DFT (r2SCAN) gives SrMgPdSi₂ in #22 a mean atomic volume of 19.8 Å3/atom.